First-principles data

PBE predicts that Nd4Co3Ge8 [Pmm2] has a lattice constant a of 4.204 Å, a lattice constant b of 4.256 Å and a lattice constant c of 16.52 Å.
r2SCAN predicts that Rh4NiCu [P3m1] has a net magnetic moment of 0.66 μB/atom.
PBEsol gives SrCaPd8Sn4 [I422] a density of states within about 0.4 eV of the Fermi level of 0.412 states/eV per atom.
rev-vdW-DF2 predicts that Cu4Sb4Se3STe4 [Pm] (-2% isotropic strain within the (001) plane) has a volume of 25.0 Å³/atom.
r2SCAN+SOC predicts that Ti2CrRu [Fm-3m] has a net magnetic moment of 0.44 μB/atom.
r2SCAN+rVV10 predicts that CSe2 [P4_2/mnm] (initial structure: P42/mnm) has a volume of 29.8 Å³/atom.
PBEsol predicts that Au8Ag [I4/mmm] ([110] axis strained uniaxially by -1%) has a volume of 17.0 Å³/atom.
HSE06 gives CaF2-type PtAl2 ([111] axis strained uniaxially by +2%) a density of states within about 0.2 eV of the Fermi level of 0.320 states/eV per atom, a mean Fermi velocity of 12.23 10⁵ m/s, an energy relative to the unstrained cell of 3.479 meV/atom and a uniaxial stress, positive in tension of 2.366 GPa.
r2SCAN+SOC predicts that K2MgBr2Cl2 [I4/mmm] has a calculated band gap of 5.11 eV.
r2SCAN predicts that HfSi3O8 [C2/m] has a mean electron effective mass of 0.97 m_e.
SOGGA11 predicts that UMo6S8 [R-3] (+2% isotropic strain within the (10-10) plane) has a net magnetic moment of 0.13 μB/atom.
r2SCAN+rVV10 gives Sc3AlO [Pm-3m] (+3% isotropic strain within the (111) plane) a density of states within about 0.2 eV of the Fermi level of 0.722 states/eV per atom.